TiSi2(001) (C54, bare) vs. SiO2 (amorphous, 4.1 OH/nm²), initial uptake of tricarbonyl(trimethylenemethane)ruthenium after the inhibitor trimethoxy(propyl)silane (100 Pa; a full layer wherever it stays), precursor partial pressure 10 Pa by transition-state theory on optB88-vdW//r2SCAN+rVV10 (no better than guessing on published processes) (remark: r2SCAN+rVV10 missed its lab check on sticking probabilities; first steps on ideal surfaces, not a film's selectivity; one patch of a glass that a learned potential made; the reference surface relaxed to a lower form; the slab has a lower form; this approach missed its lab check on selectivity; uptake on TiSi2(001) is rough) -> log10 of the uptake rate on TiSi2(001) over that on SiO2 (350 °C) 14.4